cubic Ca6AsNSb2 [#225] / PBE / electron effective mass m*: 0.24 m_0
rhombohedral Li2NbBiO6 [#148] / r2SCAN / electron effective mass m*: 0.62 m_0
SnGe2STe2 [Cm] / PBE / electron effective mass m*: 0.23 m_0
monoclinic ordered BeBr1.5Cl0.5 [#8] / r2SCAN+D3(BJ) / electron effective mass m*: 0.56 m_0
Al2PO5 [P-1] / revPBE+D3(BJ) / electron effective mass m*: 1.65 m_0
BaSrZrTiO6 [F-43m] / rSCAN / electron effective mass m*: 0.64 m_0
monoclinic Bi4Sb2STe8 [#12] / r2SCAN+rVV10 / electron effective mass m*: 0.12 m_0
3R-molybdenum diselenide, 2D form, number of layers: 3 / PBE+D3(BJ) / electron effective mass m*: 0.66 m_0
tetragonal Ge2CO2 [#119], 2D form, number of layers: 1 / PBE+D3(BJ) / electron effective mass m*: 0.33 m_0
1T-tin diselenide [#164], 2D form, number of layers: 1 / r2SCAN+D3(BJ) / electron effective mass m*: 0.32 m_0
trigonal Mg3Cd3S3TeSe2 [#157] / PBE / electron effective mass m*: 0.16 m_0
monoclinic magnesium metagermanate [#12] / WC / electron effective mass m*: 0.30 m_0
beta-zirconium nitride iodide, 2D form, number of layers: 1 / optB88-vdW / electron effective mass m*: 0.61 m_0
2H-WTe2 [P63/mmc] / rev-vdW-DF2 / electron effective mass m*: 0.42 m_0
tetragonal Zn2SO [#123] / revPBE (remark: doubtful: the gap is so narrow that the bands may be inverted) / electron effective mass m*: 0.24 m_0
hexagonal Li18SbAs5 [#189] / AM05 / electron effective mass m*: 0.28 m_0